DFT results

hybrid DFT (HSE06) run on cubic In₂O₃, Ca(In) defect, charge +1, spin 1, on the In site with 6 O at a mean 2.18 Å, about Ci symmetry, nucleus: Ca with 6 O at 2.28 to 2.37 Å, part of the defect, 2.37 Å from the atom with the most spin (remark: a lower, rearranged state exists) finished: ⁴³Ca nuclear quadrupole coupling constant = -4.75 MHz, asymmetry parameter η = 0.54, site spin magnetisation (Voronoi-cell integration) = -0.006 electrons, s-orbital spin population in the atom's PAW sphere = -0.002 electrons, d-projected spin magnetization within the atom's PAW sphere = -0.004 electrons